## interstitial C near the interface of SiO2 on the polar faces of 4H-SiC, 2.2 Å into the amorphous SiO2 from interface 2, the C face, (000-1), of 4H-SiC against SiO2, bonded to 2 O + 1 Si at charge +2, bonded to 1 O + 2 Si at charge -2
HISS results
remark: one site in one model; shallow levels aren't counted; includes a wider rearrangement of the stack
equilibrium charge state for EF = E_VBM of 4H-SiC: 2 e
q(EF = EC), 4H-SiC: -1 e